Q: What does LDA give for Ca2Cu2Sn (space group Cmmm) (remark: doubtful: it relaxed to a cell whose proportions differ from the given one's by over 8%)?
A: The near-Fermi-level density of states (DOS, window half-width ≈ 0.2 eV) is 0.419 states/eV per atom.